Computed values

Crystal & Space group & System & Method & Remark & Net spin on the atom (in its Voronoi cell) [electrons] \\
\hline
4H-carborundum & P6$_3$mc, no. 186 & complex of a vanadium dopant on a Si site and a C antisite on the Si site, 4H polytype, charge -1, spin 1, on the quasi-cubic site of Si and the quasi-cubic site of Si, about C1 symmetry, nucleus: Si with 4 C at 1.85 to 1.91 Å, 3.17 Å from the atom with the most spin & DD-PBE0 on HSE06 geometries & - & 0.009 \\
zinc-blende gallium monophosphide & - & complex of H in an interstitial position and a Si dopant on a Ga site (H$_{\mathrm{i}}$–Si$_{\mathrm{Ga}}$), charge +1, spin 1/2, about C3v symmetry, nucleus: P with 1 Si at 2.24 Å and 3 Ga at 2.38 to 2.41 Å, 4.31 Å from the atom with the most spin, mean of 3 alike & DD-PBE0 on HSE06 geometries & this charge is never the stable one & 0.025 \\